- AlN, Y_Al–Ga_Al center, defect charge +1, electron spin 1/2, point symmetry ~C1: PBEsol on HSE06 geometries total spin population on the Al atoms 0.02 electrons, total spin population on the Ga atoms 0.00 electrons, total spin population on the N atoms 0.94 electrons, total spin population on the Y atoms 0.05 electrons
- α-Al2O3, Y_Al–La_Al center, defect charge -1, electron spin 1/2, point symmetry ~C1: HSE total spin population on the Al atoms 0.09 electrons, total spin population on the La atoms 0.23 electrons, total spin population on the O atoms 0.38 electrons, total spin population on the Y atoms 0.30 electrons